Calculated properties

hexagonal CrSi2; HSE06; net magnetic moment μ: 0.00 Bohr magnetons per atom
Y4PdZn (F-43m); r2SCAN; theoretical bandgap: 0.00 eV
monoclinic Al9Mn3Ca (C2/m), (001)-oriented surface; r2SCAN; surface energy: 1.39 J/m²
tetragonal WAl2O6 (P4_2/mnm); r2SCAN; crystallographic density D_x: 6.40 g/cm^3; signed distance to the hull of all other phases (positive above): 13 meV/atom; energy of cohesion: 6.43 eV per atom
beta-NaFeO2-type MgSiN2, element: Si; GIPAW in r2SCAN-L, on the structure from r2SCAN; mean ²⁹Si NMR shift: -48 ppm; maximum span Ω of the ²⁹Si magnetic shielding tensor: 15 ppm
Lu6TeO12 (R-3); r2SCAN; electronic contribution to the dielectric constant: 3.96; lowest zone-centre optical mode frequency: 85 1/cm; highest optical phonon frequency for q → 0 including the nonanalytic term: 713 1/cm
orthorhombic RhBa (Cmcm); r2SCAN+rVV10, from the Fermi surface; ⟨ħω_p⟩: 3.11 eV
orthorhombic InAsO4 (Cmcm); r2SCAN; κ_L along the highest-κ direction at 300 K (r2SCAN, BTE): 13.12 W m⁻¹ K⁻¹; lattice thermal conductivity enhancement on isotopic purification at 300 K (r2SCAN): 0.09 %
tetragonal SnHg2Se4 (I-4); r2SCAN+rVV10; crystallographic density D_x: 7.05 g/cm^3; signed distance to the hull of all other phases (positive above): 12 meV/atom; energy of cohesion: 2.57 eV per atom [measured: density 7.03 g/cm³ (thiogallate (defect chalcopyrite))]
Cs2Mg3SnP4 (Ibam); r2SCAN; bulk modulus: 27 GPa
orthorhombic Zn3Hf2 (Cmcm), (151)-oriented surface; r2SCAN; surface energy: 1.82 J/m²
beta-Na2S2; r2SCAN+rVV10; crystallographic density D_x: 2.12 g/cm^3; signed distance to the hull of all other phases (positive above): -14 meV/atom; energy of cohesion: 3.12 eV per atom [measured: density 2.05 g/cm³ (β, Li2O2 type)]